At the HSE06 level, tetragonal KCuO (I4/mmm, #139) shows a calculated smallest valence-to-conduction band separation at the same k-point of 2.92 eV.
At the r²SCAN level, tetragonal LiZrGa₂ (P4/mmm, #123) shows a volume of 16.7 Å³/atom.